With DFT-r2SCAN, we obtain for the Pd2NiGe4(11-20) surface (space group No. 166) (7.7 Å film) a surface energy of 1.01 J m⁻². With DFT-HSE06, we obtain for the (110) surface of Cd2SSe (space group I-42d) (4.2 Å film) a calculated minimum vertical band gap of 2.909 eV. With r²SCAN+D3(BJ), we obtain for the MgHg2Se3(100) surface (space group No. 44) (10.8 Å film) a surface energy of 0.42 J m⁻². With TM, we obtain for In3AlAs4 (space group No. 6) a calculated largest energy gap near the Fermi level of 0.411 eV and a calculated energy gap between occupied and unoccupied states of 0.411 eV.